Simulation summary

## Rh-Pd-In compound RhPdIn2 [Fm-3m]
DFT-r2SCAN results
density: 10.76 g/cm³
energy above competing phases: 31 meV/atom
cohesive energy: 4.10 eV/atom
states at Fermi level: 0.49 per eV per atom

## Mg-Ga compound MgGa3 [Pm-3m]
DFT-r2SCAN results
volume: 17.8 Å³ per atom

## Ca-Pd-Sn compound CaPd6Sn [P4/mmm]
DFT-r2SCAN results
energy of formation: -0.50 eV per atom

## Tl3PS4 (thallium tetrathiophosphate) [I-43m], (110) face, atoms: as cut
r2SCAN+rVV10 results
semilocal ionisation energy: 4.05 eV
semilocal electron affinity: 2.03 eV